Calculated properties

the orthorhombic Ba2ZnSe3(001) surface [Pnma] (Ba-terminated, with Se beneath, from the bulk band edges) was studied in r2SCAN+rVV10, where its electron affinity equals 2.16 eV. the wurtz-kesterite Li2ZnSnSe4(010) surface (LiZnSe2-terminated, with LiSnSe2 beneath, from the bulk band edges) was studied in HSE06 hybrid DFT, where its electron affinity equals 3.94 eV. The (100) surface of Li3Ba2TaN4 [C2/c] (ending in Li over Ba, from the bulk band edges) was studied in HSE06 hybrid DFT, where its electron affinity equals -0.34 eV. Within HSE06 hybrid DFT, the monoclinic C5H3ClCuNS(100) surface [P2_1/c] (Cl-terminated, with H beneath, from the bulk band edges) is found to have an electron affinity of 2.08 eV. the hexagonal ZnO(21-30) surface [P6_3mc] (ZnO-terminated, with Zn2O2 beneath, from the bulk band edges) was studied in r2SCAN meta-GGA, where its electron affinity equals 4.95 eV. When ZnO (wurtzite, P63mc) is measured, the electron affinity is 4.35 eV. The (001) surface of RbNaO [P4/nmm] (ending in Rb over O, from the bulk band edges) was studied in r2SCAN meta-GGA (remark: The ionisation energy lies outside the usual range, so it may be wrong), where its electron affinity equals -1.30 eV. Within r2SCAN meta-GGA, the orthorhombic Al2Mo3O12(100) surface (O-terminated, with O and MoO beneath, from the bulk band edges) is found to have an electron affinity of 4.57 eV. the triclinic InGa7O12(01-1) surface [P-1] (terminated by 4 Ga, with O beneath, from the bulk band edges) was studied in r2SCAN meta-GGA, where its electron affinity equals 5.44 eV. Within HSE06 hybrid DFT, the monoclinic MgMnGe2O6(110) surface [C2/c] (O-terminated, with Mn beneath, from the bulk band edges) is found to have an electron affinity of 3.78 eV. Within r2SCAN meta-GGA, the orthorhombic Sc2SeS2(103) surface [Immm] (S-terminated, with Sc2Se beneath, from the bulk band edges) is found to have an electron affinity of 4.25 eV. The (131) surface of Ca5CuO6 [C2/m] (ending in Ca5CuO6 over Ca5CuO6, from the bulk band edges) was studied in r2SCAN meta-GGA, where its electron affinity equals 2.83 eV. Within HSE06 hybrid DFT, the monoclinic ZnSnSbAs(110) surface [Cc] (terminated by half a layer of Sb, with Zn beneath, from the bulk band edges) is found to have an electron affinity of 4.02 eV. Within r2SCAN meta-GGA, the rhombohedral K2PbCr2O8(01-12) surface [R-3m] (O-terminated, with K beneath, from the bulk band edges) is found to have an electron affinity of 3.87 eV. the triclinic CuSeO3(01-1) surface [P-1] (terminated by Se (out of SeO), with O, half a layer of Cu, O (out of SeO) and O beneath, from the bulk band edges) was studied in r2SCAN meta-GGA, where its electron affinity equals 5.17 eV. The (210) surface of LiSbF4 [P213] (ending in F (out of SbF2) over Sb, F, SbF (out of SbF2) and Li, from the bulk band edges) was studied in r2SCAN meta-GGA, where its electron affinity equals 1.84 eV. Within HSE06 hybrid DFT, the tetragonal Sr2MgRhO6(110) surface [I4/m] (O-terminated, with MgRhO2 beneath, from the bulk band edges) is found to have an electron affinity of 5.71 eV.